{"formula": "α-germanium", "case": "Ar in an interstitial position, in the growth that favours it most, with chemical potentials relative to the elements of 0 eV for Ar", "xc": "r2SCAN with HSE06 band edges", "remark": "an unsure finite-size correction; a lower state may be missing; not checked against measurements", "formation energy at the VBM for charge state 0 [eV]": 5.18, "energy of defect formation with the Fermi level at the gap centre [eV]": 5.18}
{"formula": "bare Pt(111) surface", "case": "reaction HfCp2Cl2 → Hf(C5H5)Cl2* + C5H5* (HfCp2Cl2 = dichlorobis(cyclopentadienyl)hafnium), 1.07 nm² cell, gas at 10 Pa", "xc": "transition-state theory on optB88-vdW//r2SCAN+rVV10", "remark": "r2SCAN+rVV10 missed its lab check on sticking probabilities; a lower, reacted state exists; its electronic state is in doubt; the saddle covers only part of the step; the saddle may be that of another motion; with estimated vibrations", "log10 k_fwd (k_fwd in s⁻¹, adsorbed reactant) at 250 °C": 8.8}
{"formula": "non-crystalline InGaZnO4 formed by cooling at 270 kelvin per picosecond", "case": "Ga atom (bonded to 5 O; 3.54 Å from the defect) at interstitial H (charge -1; as H on metal; nearest metals Zn at 1.6 Å, In at 1.8 Å, Ga at 2.5 Å, Zn at 3.0 Å and In at 3.2 Å)", "xc": "r2SCAN", "remark": "such values missed their lab check; a learned potential made the glass; usually not the lowest form at this charge", "C_Q(⁷¹Ga) [MHz]": -19.6, "EFG tensor asymmetry": 0.28}
{"formula": "dissociation of adsorbed NH2NH into adsorbed NH2N and H on Ru(10-15)", "xc": "harmonic transition-state theory on rev-vdW-DF2", "remark": "this method missed its lab check on barriers", "log10 of the forward rate coefficient in s⁻¹ at 200 °C": 4.0, "log10 of the forward rate coefficient in s⁻¹ at 300 °C": 5.9, "log10 of the forward rate coefficient in s⁻¹ at 400 °C": 7.2, "log10 of the site-normalized backward rate constant in s⁻¹ at unit coverages, 300 °C": 2.8}
{"formula": "diamond cubic elemental silicon", "case": "complex formed by Sn on a lattice site and In on a lattice site, charge 0, spin 1/2, about C3v symmetry", "xc": "HSE06", "total spin population on the In atoms [electrons]": 0.15, "total spin population on the Si atoms [electrons]": 0.59, "total spin population on the Sn atoms [electrons]": 0.26}
{"formula": "otherwise hydrogen-covered GaN(000-1) surface", "case": "reaction CH3* + H* → CH4(g) (recombinative desorption) at two neighbouring top atoms (N-CH3 and N-H), H on three top atoms in four, 1.05 nm² cell", "xc": "rev-vdW-DF2//r2SCAN+rVV10", "remark": "not checked against measurements; its electronic state is in doubt", "ΔE(ads. products), pre-desorption reaction energy [eV]": 3.65, "energy required to desorb the gaseous product [eV]": 0.16}
{"formula": "m-HfO2(-111) fluorinated to 18.3 F per nm²", "case": "reaction Hf(dmae)* + F* + Hdmae(g) → Hf(dmae)2* + HF(g) (dmae = 2-dimethylaminoethoxide) at a top Hf atom (originally bonded to already come out onto the surface, 6.3 Å from its site, and has 6 F), in a rebuilt form of the surface, 1.31 nm² cell", "xc": "rev-vdW-DF2//r2SCAN+rVV10", "remark": "not checked against measurements; includes a rearrangement of the surface; the last uptake includes an O atom's return to its site; the surface has many rebuilt forms, and lower ones may exist; the surface is metastable, as it has a lower form", "energy change on ligand uptake [eV]": -0.81}
{"formula": "hydroxylated (-111) surface of monoclinic ZrO2, with 4.5 bridging OH groups per nm²", "case": "reaction O-[C4H12NSi]* + Hf(NMe2)4 → O-Hf(NMe2)3* + [C4H12NSi]NMe2* (Hf(NMe2)4 = tetrakis(dimethylamido)hafnium) at a full inhibitor layer of bis(dimethylamino)dimethylsilane (bound by SiMe2(NMe2)2 + H* → SiC4H12N* + C2H7N; 2.3 per nm²), less one molecule per cell,, 1.33 nm² cell, gas at 10 Pa", "xc": "transition-state theory on ωB97M-V//r2SCAN+rVV10", "remark": "not checked against measurements; an unconfirmed saddle; the product can fall back, so it assumes a further step that takes 1 s; with estimated vibrations", "log10(r_net / s⁻¹) per site at 150 °C, competing reactions neglected": -34.1, "log10(r_net / s⁻¹) per site at 250 °C, competing reactions neglected": -25.3, "log10(r_net / s⁻¹) per site at 350 °C, competing reactions neglected": -23.5}
{"formula": "YPdIn", "sg": "P-62m", "case": "r2SCAN structure", "xc": "r2SCAN + SOC + Boltzmann transport with a constant mean free path", "remark": "the same calculation in r2SCAN missed its lab check; may not be converged; so anisotropic that a polycrystal's value can lie far from the mean", "apparent carrier conc. n_Hall at 295 K (from magnitude of avg. R_H) [×10²² cm⁻³]": 2.33, "Hall mobility per nm of mean free path at 295 K [cm²/Vs]": 1.60}
{"formula": "amorphous Si3N4 with surface densities of 4.3 NH2 and 4.3 NH per nm²", "case": "reaction [C6H4S]H* + RuO4 → [C6H4S]ORuO2(OH)* at a full inhibitor layer of benzenethiol (bound by PhSH + NH2* → C6H5S* + NH3; 3.4 per nm²), less one molecule per cell,, 1.16 nm² cell, gas at 10 Pa", "xc": "transition-state theory on HSE06-D3(BJ)//r2SCAN+rVV10", "remark": "not checked against measurements; from a constrained structure, not a true saddle; its edge-sharing tetrahedra may be unusually reactive; one patch of a glass that a learned potential made; the slab has a lower form; the true top may be higher; with estimated vibrations", "Arrhenius E_a of the reaction from the adsorbed state at 250 °C [eV]": 0.90, "log10 k_fwd (k_fwd in s⁻¹, adsorbed reactant) at 250 °C": 2.7, "lg(k_rev/s⁻¹), T = 250 °C": -12.4, "lg of the reactive collision probability at the surface at 250 °C": -8.5}
{"formula": "dissociation of adsorbed HCOO into adsorbed HCO and O on Mo(321)", "xc": "rev-vdW-DF2", "O-C separation at the saddle point for the dissociating bond [angstrom]": 1.73, "ν‡ (magnitude of the imaginary frequency, fixed slab) [1/cm]": 337, "Bader charge on the adsorbate in the transition state (net) [e]": -1.53, "ZPE correction to E_a,fwd [eV]": -0.09}
{"formula": "first intermediate in the aqueous cleavage of the Ga-O bond of Ga(OH)2(H2O)-OGa(OH)2(H2O) (a cluster model of Ga2O3) by H2O2 (keeping its O-O bond)", "case": "3 further explicit waters, etchant at 1 mol/L, a path on which the metal first binds the new group; at this point: with the bond whole and a new group other than water on the metal", "xc": "B3LYP-D4/C-PCM", "distance between the central Ga and the leaving O [angstrom]": 1.879}